Computed values

compound; space group; method; optical absorption per unit volume of a small spherical particle in water between 400 and 700 nm [μm²/μm³]; optical absorption per unit volume of a small spherical particle in water between 700 and 1350 nm [μm²/μm³]
Cu2CaGeSi; I4mm; DFT (r2SCAN); 18; 9.8
Sc5SbTe5; C2/m; r²SCAN+rVV10; 12; 8.3
Cu3PdY2; Pmm2; DFT (r2SCAN); 24; 4.1
SrLa2Pd4Ge4; Immm; DFT (r2SCAN); 22; 8.3
ZnNi2Sr; R-3m; DFT (r2SCAN); 20; 7.1
Ir12Ca2P7; P-3; DFT (r2SCAN); 10; 4.5
Bi12Ni4Sr; Im-3; r²SCAN+rVV10; 12; 3.6
Sc3AgS; Pnma; DFT (r2SCAN); 24; 6.8